DFT results

HfF4(100), reaction Hf(C2H5)2* + F* + C2H6(g) → Hf(C2H5)3* + HF(g) at a top Hf atom (originally bonded to 6 F), cell area 1.52 nm² by r2SCAN+rVV10 (remark: not checked against measurements) -> energy change on ligand uptake 3.03 eV
α-AlF3(01-12) with an added AlF3 monomer, reaction AlI2* + F* + SiI4(g) → AlI3* + SiFI3(g) at the added Al atom (originally bonded to 5 F), cell area 1.92 nm² by r2SCAN+rVV10 (remark: not checked against measurements; a state may be metastable) -> energy change on ligand uptake 0.04 eV